Simulation summary

At the PBE level, monoclinic Ti2N2O [Cc, #9] shows a hole effective mass mh* harmonically averaged over directions of 1.195 m0.